Calculated properties

- Sc6Os3RuAu2 (I4mm): DFT (r2SCAN) formation enthalpy -0.68 eV/atom
- Sc4S (R-3m): DFT (LDA) formation enthalpy -0.82 eV/atom
- ordered Li0.5Na0.5GaS2 (I-4): hybrid DFT (HSE06) formation enthalpy -1.11 eV/atom
- ordered InAs0.5Sb0.5 (I-42d): vdW-DF2 formation enthalpy -0.17 eV/atom
- indium tantalate (Cmmm): RPA@r2SCAN (remark: doubtful: it includes the strain energy of another functional's geometry) formation enthalpy -2.54 eV/atom
- Ti2Pt2AlSb (I-42d): DFT (PBEsol) formation enthalpy -0.88 eV/atom
- NaZnBi (P63mc): hybrid DFT (HSE06) (remark: doubtful: it includes the strain energy of another functional's geometry) formation enthalpy -0.27 eV/atom
- BeHgS2 (Cm): PBEsol+D3(BJ) (remark: doubtful: it includes the strain energy of another functional's geometry) formation enthalpy -0.67 eV/atom
- NaAgC2 (P4/mmm): DFT (LDA) formation enthalpy 0.62 eV/atom
- Pb4AsI5 (C2/m): rev-vdW-DF2 formation enthalpy -0.78 eV/atom
- Pb3Si2C3 (Fmm2): PET-OMat-S (machine-learned potential) formation enthalpy 0.75 eV/atom
- PbSiCSn (R3m): TM formation enthalpy 0.59 eV/atom
- BaSrMgAs2 (Cm): DFT (PBEsol) formation enthalpy -1.06 eV/atom
- ZrNbRu2 (P4/mmm): PET-OMat-S (machine-learned potential) formation enthalpy -0.39 eV/atom
- TiRuAs (P-62m): PET-OMat-S (machine-learned potential) formation enthalpy -0.68 eV/atom
- ordered AuAlSe1.5Te0.5 (C2): DFT (LDA) formation enthalpy -0.40 eV/atom